Q: What does DFT (r2SCAN) give for an O atom (bonded to 2 In and 1 Ga; 3.12 Å from the defect) at interstitial H (charge -1; as H on metal; nearest metals Zn at 1.6 Å, Zn at 1.7 Å, Ga at 3.0 Å, In at 3.1 Å and Zn at 3.1 Å) in amorphous InGaZnO4 of low density (5.24 g/cm³) (remark: not checked against measurements; a learned potential made the glass; usually not the lowest form at this charge; includes a lasting rearrangement of the glass; without the cell's charged background, about 0.2 eV higher per unit of positive charge; with the core hole its sign may differ)?
A: The initial-state O 1s binding-energy shift (relative to its element's mean in the defect-free film) is -0.72 eV and the initial-state O 1s binding-energy shift (relative to the same atom without the defect) is -0.10 eV.